DFT results

r2SCAN on r2SCAN+rVV10 geometries gives a surface Zr atom (bonded to 6 O, and to O of the adsorbate; 1.1 Å below the adsorbate-free surface's top heavy atom) beside reacted acetylacetone (enol) (split into C5H7O2 (on Zr) and H (on O)) on hydroxylated monoclinic ZrO2(001), with 7.5 bridging OH per nm² (coverage 0.93 per nm²) (remark: other products may be lower) a Q_Bader of Zr (ground state) of 2.70 e and a final-state Bader charge of Zr, including the core-hole charge of 2.74 e.